| compound | symmetry | case | functional | remark | result | experiment |
|---|---|---|---|---|---|---|
| tetragonal VNbO4 | #115 | - | MGGAC | - | largest local magnetic moment (spin contribution) 1.871 μB | - |
| monoclinic Y3Co2Sn3 | #12 | - | MACE-MPA-0 (machine-learned potential) | - | lowest zone-center optical phonon frequency (negative if imaginary) 57.32 1/cm | - |
| orthorhombic niobium monoselenide | #63 | - | r2SCAN | - | electronic density of states near the Fermi level (within about 0.4 eV) 0.686 states/eV per atom; shear modulus (VRH average) 81.91 GPa; Hill Young's modulus EH 209.1 GPa; Hill-averaged Poisson ratio 0.276; polycrystalline longitudinal sound velocity 5.751 km s⁻¹; polycrystalline shear wave velocity 3.197 km s⁻¹ | - |
| hexagonal Mg2CoAl | #194 | keeping the Mg2PtAl lattice | OFR2 | - | electronic density of states near the Fermi level (within about 0.2 eV) 0.835 states/eV per atom | - |
| Mg2PbZnTe4 | Pm | - | r2SCAN | - | effective mass of electrons 0.41 m_0 | - |
| FeMoO3F2 | Cmcm | - | r2SCAN | - | largest local magnetic moment (spin contribution) 3.690 μB | - |
| CrPd5Te | P4/mmm | - | MACE-MPA-0 (machine-learned potential) | - | volume 17.1 Å³/atom | - |
| orthorhombic V2Cu | #69 | biaxial ε∥ = +2.4%, (001) plane | WC | doubtful: the k-mesh, or the interpolation on it, may be too coarse | electronic density of states near the Fermi level (within about 0.2 eV) 0.886 states/eV per atom | - |
| orthorhombic MgMn2SSe2 | #44 | - | MACE-MPA-0 (machine-learned potential) | not the ground state | E_f -0.74 eV atom⁻¹ | - |
| monoclinic Rb2In2As2O | #12 | - | LDA | - | E_f -0.90 eV atom⁻¹ | - |
| monoclinic Li3AgH4Se4 | #3 | keeping the NaLi3H4Se4 lattice | HSE06 | - | theoretical bandgap energy 3.31 eV | - |
| α-mercury(II) sulfide | - | under 0.5 GPa | TPSS | - | effective mass of electrons 0.69 m_0 | HgS (β, F-43m) at ambient pressure: electron mass 0.028 m_e |